DFT results

Within r2SCAN + T-matrix and Boltzmann transport, the point defect C_Zn in wurtzite OZn (P63mc) (charge +2, C relaxed off the site, no free-carrier scattering, averaged over directions) (remark: this method missed its lab check on dopants that give free carriers; the defect's scattering is probably a little low; rough, as an atom is too loosely held to be harmonic) is found to have a threshold defect concentration (10% decrease in lattice thermal conductivity κ_lat, 300 K) of 2e+18 cm^-3 and a threshold defect concentration (50% decrease in lattice thermal conductivity κ_lat, 300 K) of 3.7e+19 cm^-3.
The point defect Zr_Al in w-AlN (charge +1, no free-carrier scattering, averaged over directions) was studied in HSE06 (partly with r2SCAN force constants) + T-matrix and Boltzmann transport (remark: the same calculation in r2SCAN missed its lab check on dopants that give free carriers; the defect's scattering is probably a little low), where its threshold defect concentration (10% decrease in lattice thermal conductivity κ_lat, 300 K) equals 3.1e+18 cm^-3 and its threshold defect concentration (50% decrease in lattice thermal conductivity κ_lat, 300 K) equals 5.9e+19 cm^-3.
The point defect S_O in bixbyite In2O3 (neutral) was studied in HSE06 (partly with r2SCAN force constants) + T-matrix and Boltzmann transport (remark: the same calculation in r2SCAN missed its lab check), where its threshold defect concentration (10% decrease in lattice thermal conductivity κ_lat, 300 K) equals 1.1e+20 cm^-3.
Within r2SCAN + T-matrix and Boltzmann transport, the point defect Sb_B in cubic BN (charge +1, 1 unpaired electron, no free-carrier scattering) (remark: this method missed its lab check on dopants that give free carriers; the defect's scattering is probably a little low; leaves out scattering by the defect's spin or reorientation) is found to have a threshold defect concentration (10% decrease in lattice thermal conductivity κ_lat, 300 K) of 2.3e+18 cm^-3 and a threshold defect concentration (50% decrease in lattice thermal conductivity κ_lat, 300 K) of 3.9e+19 cm^-3.